{"formula": "rhombohedral ordered Cd0.5Zn0.5S(11-20) surface", "sg": "R3m, no. 160", "case": "7.9 Å slab", "xc": "HSE06@PBE", "ionization potential [eV]": 6.78}
{"formula": "potassium bismuth sulfide", "case": "(11-20)-oriented film, t ≈ 10 Å, outermost K atoms replaced with Rb", "xc": "LDA", "ionization potential [eV]": 4.39}
{"formula": "tetragonal ordered GaAs0.2Sb0.8(100) surface", "sg": "I-4m2, no. 119", "case": "8.7 Å slab", "xc": "PBE", "ionization potential [eV]": 4.54}
{"formula": "orthorhombic In2GaP2As(100) surface", "sg": "Imm2, no. 44", "case": "6.2 Å slab", "xc": "LDA", "ionization potential [eV]": 5.35}
{"formula": "monoclinic magnesium metavanadate(110) surface", "sg": "C2/m, no. 12", "case": "13.0 Å slab", "xc": "LDA+U", "ionization potential [eV]": 7.53}
{"formula": "As4P3I3", "case": "2D form", "xc": "HSE06@PBE", "remark": "doubtful", "ionization potential [eV]": 5.59}
{"formula": "tetragonal copper indium telluride", "sg": "P-4m2, no. 115", "case": "2D form, 2-layer stack", "xc": "PBE+D3(BJ)", "ionization potential [eV]": 4.40}
{"formula": "rhombohedral lithium indium oxide(11-20) surface", "sg": "R-3m, no. 166", "case": "7.9 Å slab", "xc": "r2SCAN", "ionization potential [eV]": 5.54}
{"formula": "3R-molybdenum diselenide", "case": "2D form, 2-layer stack", "xc": "rev-vdW-DF2", "remark": "doubtful", "ionization potential [eV]": 5.31}
{"formula": "corundum-type indium(III) oxide(0001) surface", "sg": "R-3c, no. 167", "case": "9.7 Å slab", "xc": "HSE06@PBE", "ionization potential [eV]": 7.73, "experimental value": "In2O3 (Ia-3): ionisation energy 8.15 eV"}
{"formula": "rhombohedral ordered In0.5Ga0.5S", "sg": "R3m, no. 160", "case": "2D form, 1 layer thick", "xc": "HSE06@PBE", "remark": "doubtful", "ionization potential [eV]": 7.08}
{"formula": "BiSb3Se2Te4", "sg": "Cm", "case": "sheet, 2 layers", "xc": "PBE+D3(BJ)", "ionization potential [eV]": 4.84}